| Compound | System | Method | Remark | Average bond length d_avg of Cl at the surface (cation coordination number 1) [Å] | Average Bader charge q(Cl) at surface sites with 1 nearest-neighbour cation [e] | ⟨M–O⟩ bond length of 4-coordinated surface O atoms [Å] | Average Bader charge of surface O_4c [e] | Average M–OH bond length for surface OH coordinated to 2 cations [Å] | Mean net Bader charge of OH bridging 2 cations at the surface [e] |
|---|---|---|---|---|---|---|---|---|---|
| free-standing HfO2 slab (parent phase: tetragonal P42/nmc, orientation: (001), cation layers: 6) | indexed with a = 3.6 Å, b = 3.6 Å, c = 5.2 Å, coverage of 2 HCl per 25 Å² on each surface | r2SCAN+rVV10 | not checked against measurements | 2.47 | -0.66 | 2.20 | -1.33 | 2.07 | -0.64 |